With r2SCAN+U, we obtain for BaCaMoF7 [P21/c] (remark: the magnetic order is undecided) a net spin moment of 0.30 μ_B/atom. With r2SCAN+U+rVV10, we obtain for ilmenite-type MgMnO$_{3}$ a modulus of rigidity of 105 GPa and a Young's modulus of 265 GPa.